Calculations on Gd3RuO7 (space group Cmcm) with r2SCAN meta-GGA yield a bulk modulus divided by modulus of rigidity of 1.82, a longitudinal sound velocity v_L of 5.71 km/s, a transverse elastic wave velocity v_t of 3.21 km/s, a Debye velocity of 3.58 km/s, a Debye temperature of 452 K and a minimum lattice thermal conductivity of 1.2 W/m-K.

Calculations on WPbF5 (space group C2/c, monoclinic) with r²SCAN+U yield an atomic volume of 17.7 Å³ per atom.